| Compound | Symmetry | Method | Calculated band gap [eV] |
|---|---|---|---|
| CdZn3Te2Se2 | Fmm2 | r²SCAN | 1.24 |